Q: What does r²SCAN+rVV10//rev-vdW-DF2 give for the reaction Rh(CH2CHCH2)2* + H* → Rh(CH2CHCH2)* + CH3CHCH2* on Rh(211) (remark: the same calculation in rev-vdW-DF2 missed its lab check; the saddle is only one stage's, and another may be higher; DFT didn't follow the whole path; an earlier saddle may be higher; the slab's lower magnetic state isn't used)?
A: The activation energy Ea (reference: reactants adsorbed separately) is 0.84 eV.

Task: estimate the r²SCAN-D4//ωB97X-D3(BJ) result for the GaBr2⁺ + Cl + 2e⁻ channel in electron ionization of gaseous GaClBr2 (remark: not checked against measurements).
Answer: thermochemical reaction threshold ΔE(0 K) 11.94 eV

Task: estimate the ωB97M-V//r²SCAN+rVV10 result for the reaction NH2* + H* → NH3(g) (recombinative desorption) at two neighbouring top atoms (Ga-NH2 and Ga-H) on otherwise hydrogen-covered GaN (0001) face with a single In atom incorporated at the closest equivalent outermost-layer site not directly bonded to the reaction center (H on 3 of every 4 surface atoms, 1.05 nm² slab cell) (remark: not checked against measurements).
Answer: reaction energy ΔEr to the isolated products 2.84 eV, ΔEr to the adsorbed product state, prior to desorption 1.00 eV and energy required to desorb the gaseous product 1.84 eV

Task: estimate the DFT-r2SCAN result for migration of the Br interstitial in carbon (C) [Fd-3m] (path: the lowest for long-range travel, charge +1) (remark: this method missed its lab check).
Answer: activation volume for migration (positive when the barrier increases with pressure) 0.2 Å3, dE_m/dε for in-plane biaxial strain, (001) plane (ε > 0 in tension, min. over orientations) -45 meV/%, highest slope of migration energy vs. tensile biaxial strain in the (001) plane among hop orientations 7 meV/%, lowest (signed) strain coefficient of the migration energy among orientations, under uniaxial tension along [110] -278 meV/% and upper limit over orientations of the slope of hopping barrier versus tensile strain, uniaxial loading along [110] 285 meV/%